Compound; Space group; Method; Remark; Electron band mass [m0]
Cd₃Be₂Se₂Te₃; R3m; HLE16; -; 0.21
BiGaO₃; Cm; rev-vdW-DF2; -; 0.37
Sr2CaIn2As4; C2/m; r²SCAN+D3(BJ); -; 0.32
lithium niobate-type MgTiO₃; -; N12; -; 2.07
NaScOsH₆; F4̄3m; HLE16; -; 2.82
BaMgO₂; P4/nmm; vdW-DF3-opt2; -; 0.49
Cs₂Rb₂AuBr₃; Cmmm; r2SCAN; doubtful; 1.01
FrKI2; R-3m; BEEF-vdW; -; 0.35
K₂Au₂I₃Cl; Cm; HSE06; -; 0.53
Mg₃PCl₃; Pm3̄m; PBEsol+D3(BJ)+SOC; -; 0.35
Ca₄AsTe₂Cl; I4/mmm; LDA (VWN); doubtful; 0.37
CsKBrI; R3m; SCAN+rVV10; -; 0.37
AgCr₂BiBr₈; I422; EV93; not the ground state; 3.06
LiMgBi; P6₃mc; r2SCAN; -; 0.06
HfSn₂S₃Se₃; P3m1; EV93; -; 0.49
Mg3CdZn4Se8; P3m1; PBEsol+D3; -; 0.12